Compound & Space group & System & Theory & Theoretical energy gap [eV] & measured \\
\hline
Ti$_{3}$CoPd$_{2}$Ge$_{3}$ & Amm2 & uniaxial strain ε = +2% along [001] & r2SCAN & 0.0 & - \\
MgI$_{2}$ & - & free-standing 2D crystal & vdW-DF-C09 & 3.7 & - \\
ilmenite NaSbO$_{3}$ & R$\bar{3}$ & biaxial ε$_{∥}$ = +1%, (0001) plane & HSE06 & 4.3 & unstrained NaSbO3 (ilmenite, R-3): band gap 3.6 eV \\
Y$_{2}$InGaO$_{6}$ & P$\bar{6}$m2 & lattice fixed to that of Sc$_{2}$InGaO$_{6}$ & PBE & 2.8 & - \\
GaAl$_{2}$PAs$_{2}$ & P3m1 & uniaxial strain ε = +1.5% along [0001] & HSE06@PBE & 1.9 & - \\
Cu6In3Al2GaO12 & P-31m & +2% biaxial strain in the (0001) plane, other dimensions held & LDA & 0.5 & - \\
ZnGa$_{2}$GeO$_{6}$ & P$\bar{6}$m2 & lattice fixed to that of ZnIn$_{2}$GeO$_{6}$ & PBEsol & 0.0 & - \\
zincblende BP & F$\bar{4}$3m & - & GW (G0W0@PBE) & 2.0 & band gap 2.0 eV (298 K) \\